PBE+D3 run on BeSiCS, nanosheet, parallel bilayer, S-on-S stacking finished: binding energy per unit area between the two layers = 0.375 J m-2
DFT (PBEsol) run on Li4Hf2TaV [Pmm2], SL with (m, n) = (2, 2) finished: atomic volume = 18 Å³/atom
BLYP run on SrCoO2 [P4/mmm] finished: magnetic moment = 0.5 μB per atom
LAK run on In2AlAs3 [P3m1] (remark: doubtful: it includes the strain energy of another functional's geometry) finished: ΔE_f = -0.5 eV per atom
r2SCAN+rVV10 run on LiInAu2B4C4 [P-3m1], 2 + 2 superlattice finished: ΔE_f = 0.2 eV per atom
MACE-MPA-0 (machine-learned potential) run on PdPtSi2 [Pmn21], SL with (m, n) = (2, 2) finished: shear modulus (VRH average) = 65.41 GPa, E_Hill = 173.4 GPa, ν_H = 0.326, v_L (polycrystal) = 5.053 km s⁻¹, transverse wave speed c_T in a polycrystalline solid = 2.569 km s⁻¹, Debye temperature from elastic wave velocities = 347.7 K
DFT (PBE) run on tetragonal tungsten silicide finished: mean density of states in a window of roughly ±0.4 eV centred on E_F = 0.140 states/eV per atom
DFT (PBEsol) run on Si6GeCSn4 [Pc], SL with (m, n) = (2, 2) finished: theoretical energy gap = 0.0 eV